With Boltzmann equation in the hybrid HSE06, we obtain for NaNbO$_{2}$ in P-6m2 (temperature: 300) a directionally averaged HSE06 κ$_{L}$ at 300 K of 31.6 W/mK, a lattice thermal conductivity along the least conductive direction at 300 K (BTE, HSE06) of 9.85 W/mK, a ratio of κ$_{L}$ along the most conductive direction to that along the least conductive at 300 K (Boltzmann transport, HSE06) of 4.31, an average phonon broadening relative to mode frequency at 300 K from the BTE with the HSE06 hybrid functional of 0.97 % and a coherence fraction κ$_{C}$/κ$_{L}$ at 300 K (HSE06, BTE) of 0.35 %.

Calculations on Cd$_{2}$SeS in P3m1 (temperature: 300) with Boltzmann equation in the hybrid HSE06 yield a directionally averaged HSE06 κ$_{L}$ at 300 K of 10.1 W/mK, a lattice thermal conductivity along the least conductive direction at 300 K (BTE, HSE06) of 9.81 W/mK, a ratio of κ$_{L}$ along the most conductive direction to that along the least conductive at 300 K (Boltzmann transport, HSE06) of 1.07, an average phonon broadening relative to mode frequency at 300 K from the BTE with the HSE06 hybrid functional of 2.04 % and a coherence fraction κ$_{C}$/κ$_{L}$ at 300 K (HSE06, BTE) of 0.57 %.

With Boltzmann equation in the hybrid HSE06, we obtain for K6NaCaSc(CN2)6 in R3m (temperature: 300) a directionally averaged HSE06 κ$_{L}$ at 300 K of 0.89 W/mK, a lattice thermal conductivity along the least conductive direction at 300 K (BTE, HSE06) of 0.67 W/mK, a ratio of κ$_{L}$ along the most conductive direction to that along the least conductive at 300 K (Boltzmann transport, HSE06) of 1.48, an average phonon broadening relative to mode frequency at 300 K from the BTE with the HSE06 hybrid functional of 7.92 % and a coherence fraction κ$_{C}$/κ$_{L}$ at 300 K (HSE06, BTE) of 58.41 %.

Calculations on RaSnO$_{3}$ in Pm-3m (temperature: 300) with Boltzmann equation in the hybrid HSE06 yield a directionally averaged HSE06 κ$_{L}$ at 300 K of 9.4 W/mK, a lattice thermal conductivity along the least conductive direction at 300 K (BTE, HSE06) of 9.44 W/mK, a ratio of κ$_{L}$ along the most conductive direction to that along the least conductive at 300 K (Boltzmann transport, HSE06) of 1.00, an average phonon broadening relative to mode frequency at 300 K from the BTE with the HSE06 hybrid functional of 2.00 % and a coherence fraction κ$_{C}$/κ$_{L}$ at 300 K (HSE06, BTE) of 2.46 %.

With Boltzmann equation in the hybrid HSE06, we obtain for orthorhombic tungsten(IV) oxide (temperature: 300) a directionally averaged HSE06 κ$_{L}$ at 300 K of 29.4 W/mK, a lattice thermal conductivity along the least conductive direction at 300 K (BTE, HSE06) of 23.01 W/mK, a ratio of κ$_{L}$ along the most conductive direction to that along the least conductive at 300 K (Boltzmann transport, HSE06) of 1.44, an average phonon broadening relative to mode frequency at 300 K from the BTE with the HSE06 hybrid functional of 0.44 % and a coherence fraction κ$_{C}$/κ$_{L}$ at 300 K (HSE06, BTE) of 0.77 %.

With Boltzmann equation in the hybrid HSE06, we obtain for spinel MnIn$_{2}$O$_{4}$ (temperature: 300) (remark: without scattering by spins) a directionally averaged HSE06 κ$_{L}$ at 300 K of 19.2 W/mK, a lattice thermal conductivity along the least conductive direction at 300 K (BTE, HSE06) of 19.18 W/mK and a ratio of κ$_{L}$ along the most conductive direction to that along the least conductive at 300 K (Boltzmann transport, HSE06) of 1.00.

With Boltzmann equation in the hybrid HSE06, we obtain for LaNdAl$_{2}$O$_{6}$ in R32 (temperature: 300) a directionally averaged HSE06 κ$_{L}$ at 300 K of 6.6 W/mK, a lattice thermal conductivity along the least conductive direction at 300 K (BTE, HSE06) of 5.69 W/mK, a ratio of κ$_{L}$ along the most conductive direction to that along the least conductive at 300 K (Boltzmann transport, HSE06) of 1.46, an average phonon broadening relative to mode frequency at 300 K from the BTE with the HSE06 hybrid functional of 2.50 % and a coherence fraction κ$_{C}$/κ$_{L}$ at 300 K (HSE06, BTE) of 11.00 %.

Calculations on GaRhO3 in P63/mmc (temperature: 300) with Boltzmann equation in the hybrid HSE06 yield a directionally averaged HSE06 κ$_{L}$ at 300 K of 66.5 W/mK, a lattice thermal conductivity along the least conductive direction at 300 K (BTE, HSE06) of 31.88 W/mK, a ratio of κ$_{L}$ along the most conductive direction to that along the least conductive at 300 K (Boltzmann transport, HSE06) of 2.63, an average phonon broadening relative to mode frequency at 300 K from the BTE with the HSE06 hybrid functional of 0.55 % and a coherence fraction κ$_{C}$/κ$_{L}$ at 300 K (HSE06, BTE) of 0.33 %.

Calculations on chalcopyrite zinc germanium diarsenide in I-42d (temperature: 300) with Boltzmann equation in the hybrid HSE06 yield a directionally averaged HSE06 κ$_{L}$ at 300 K of 19.4 W/mK, a lattice thermal conductivity along the least conductive direction at 300 K (BTE, HSE06) of 19.02 W/mK, a ratio of κ$_{L}$ along the most conductive direction to that along the least conductive at 300 K (Boltzmann transport, HSE06) of 1.05, an average phonon broadening relative to mode frequency at 300 K from the BTE with the HSE06 hybrid functional of 0.68 % and a coherence fraction κ$_{C}$/κ$_{L}$ at 300 K (HSE06, BTE) of 1.25 %. When it is measured, the thermal conductivity is 0.114 W/(cm K) (chalcopyrite).

With Boltzmann equation in the hybrid HSE06, we obtain for CrGeO$_{3}$ in P-31m (temperature: 300) (remark: without scattering by spins) a directionally averaged HSE06 κ$_{L}$ at 300 K of 55.3 W/mK, a lattice thermal conductivity along the least conductive direction at 300 K (BTE, HSE06) of 33.19 W/mK and a ratio of κ$_{L}$ along the most conductive direction to that along the least conductive at 300 K (Boltzmann transport, HSE06) of 2.00.

With Boltzmann equation in the hybrid HSE06, we obtain for Cs$_{2}$I$_{4}$O$_{11}$ in P2$_{1}$ (temperature: 300) a directionally averaged HSE06 κ$_{L}$ at 300 K of 0.56 W/mK, a lattice thermal conductivity along the least conductive direction at 300 K (BTE, HSE06) of 0.44 W/mK, a ratio of κ$_{L}$ along the most conductive direction to that along the least conductive at 300 K (Boltzmann transport, HSE06) of 1.66, an average phonon broadening relative to mode frequency at 300 K from the BTE with the HSE06 hybrid functional of 6.02 % and a coherence fraction κ$_{C}$/κ$_{L}$ at 300 K (HSE06, BTE) of 45.66 %.

Calculations on SrCuPt2O6 in Cmmm (temperature: 300) with Boltzmann equation in the hybrid HSE06 (remark: without scattering by spins) yield a directionally averaged HSE06 κ$_{L}$ at 300 K of 42.6 W/mK, a lattice thermal conductivity along the least conductive direction at 300 K (BTE, HSE06) of 29.22 W/mK and a ratio of κ$_{L}$ along the most conductive direction to that along the least conductive at 300 K (Boltzmann transport, HSE06) of 2.13.